DFT results

AgAuSb (F4̄3m)
functional: r²SCAN
reflectance (450 nm): 50 %
reflectance (550 nm): 34 %
reflectance (633 nm): 43 %
reflectance (650 nm): 48 %

Pt₅AuZn₆ (Cmmm)
functional: r²SCAN
unscreened plasma energy of free electrons: 7.28 eV
least unscreened plasma energy over polarisations: 6.36 eV
lowest plasmon: 15.53 eV
plasmonic quality −ε1/ε2 at 633 nm: 0.48
sunlight absorbed by an opaque piece: 34 %
daylight through a 10 nm film: 34 %